DFT results

## yttrium cobalt oxide (Y2Co2O7) (No. 227)
r2SCAN+U results
G-modulus: 102 GPa
modulus of elasticity in tension: 262 GPa

## VMnSiO4 (No. 62)
r2SCAN+U results
G-modulus: 57 GPa
modulus of elasticity in tension: 150 GPa

## TiCo2Be (Fm-3m)
PBEsol results
G-modulus: 113 GPa
modulus of elasticity in tension: 288 GPa

## vanadium technetium oxide (VTcO3) (No. 161)
r²SCAN results
G-modulus: 75 GPa
modulus of elasticity in tension: 201 GPa

## MgCa2Li4Si2N6 (No. 12)
r²SCAN results
G-modulus: 90 GPa
modulus of elasticity in tension: 212 GPa

## tantalum niobium osmium carbide (TaNbOs6C2) (No. 123)
r²SCAN results
G-modulus: 173 GPa
modulus of elasticity in tension: 446 GPa

## SiAs4Te7 (P-3m1)
r2SCAN+rVV10 results
G-modulus: 27 GPa
modulus of elasticity in tension: 65 GPa

## ZnSnBi2 intermetallic (No. 122)
r2SCAN+rVV10 results
G-modulus: 19 GPa
modulus of elasticity in tension: 49 GPa

## YCu2 (Imma)
MS2 results
G-modulus: 22 GPa
modulus of elasticity in tension: 61 GPa

## V3Mn4Ga intermetallic (No. 146)
r²SCAN results
G-modulus: 78 GPa
modulus of elasticity in tension: 180 GPa

## Rh3Mn3Si2B (No. 189)
r²SCAN results
G-modulus: 95 GPa
modulus of elasticity in tension: 241 GPa

## lanthanum hafnium oxide (La2HfO5) (No. 36)
r²SCAN results
G-modulus: 62 GPa
modulus of elasticity in tension: 154 GPa

## cesium potassium magnesium phosphide (Cs2KMg3P3) (No. 129)
r2SCAN+rVV10 results
G-modulus: 21 GPa
modulus of elasticity in tension: 52 GPa

## bismuth sulfate (No. 15)
r2SCAN+rVV10 results
G-modulus: 30 GPa
modulus of elasticity in tension: 76 GPa

## Lu3Fe2Si3 (Cmcm)
PBEsol results
G-modulus: 82.9 GPa
modulus of elasticity in tension: 203 GPa

## Ca3LaFe4Si4 (P4mm)
r²SCAN results
G-modulus: 40 GPa
modulus of elasticity in tension: 99 GPa